Simulation summary

GGA-PBE run on titanium niobium nitride Ti₂NbN₃ [Immm, orthorhombic], (001)-oriented surface, 4.6-Å-thick slab finished: computed band gap = 0.00 eV
GGA-PBEsol run on SnPbZr6O8F12 [F-43m] finished: hole mass (harmonic mean over directions) = 0.858 m_e, energy of mixing from PbZr3O4F6 and SnZr3O4F6 in the Fm-3m structure = -0.118 meV/atom
rigid-ion Morse (force field) run on magnesium metagermanate (MgGeO₃) [C2/m, monoclinic] finished: elastic Debye temperature = 582.5 K
GGA-PBE run on tin(IV) oxide (SnO₂), thin film exposing the (001) face, ca. 8 Å thick, outermost oxygen exchanged for selenium finished: computed smallest direct gap = 0.668 eV
GFN1-xTB (tight binding) run on GeSi₃ [R3m, rhombohedral] finished: volume = 22.5 Å³ per atom
GGA-PBEsol run on AlGa₃B₂P₆ [Pm, monoclinic], neutral phosphorus-on-gallium antisite (site 3 of 3), 24-atom cell, chemical potentials of the pure elements (remark: doubtful: it includes the strain energy of another functional's geometry) finished: formation energy = 2.02 eV
r²SCAN run on aluminium nitride (AlN) [F-43m, cubic], (110)-oriented surface, 9.3-Å-thick slab (remark: doubtful: it includes the strain energy of another functional's geometry) finished: surface energy = 2.52 J/m²
GGA-PBEsol run on half-Heusler TiPtSn, neutral platinum-on-titanium antisite, 24 atoms/cell finished: mean outward shift of the defect site's first shell of neighbours = 0.049 Å, largest shift of a host atom = 0.049 Å
revTPSS run on indium trifluoride (InF₃) [R-3c, rhombohedral], neutral vacant fluorine site, 32 atoms/cell (remark: doubtful) finished: net spin moment of the cell = 0.481 μB, largest spin moment on one atom = 0.072 μB
MACE-MPA-0 (machine-learned potential) run on Mn₂IrAu intermetallic [P4/mmm, tetragonal], (110)-oriented surface, 7.9-Å-thick slab (remark: not the ground state) finished: surface energy = 1.49 J/m²
GLLB-SC run on Zn₆SeSTe₄ [C222, orthorhombic] finished: computed band gap = 1.68 eV
SevenNet-0 (machine-learned potential) run on LaYGeO₅ [Pc, monoclinic] finished: shear modulus (Hill average) = 30.91 GPa, Young's modulus (Hill average) = 81.27 GPa, Poisson's ratio (Hill average) = 0.315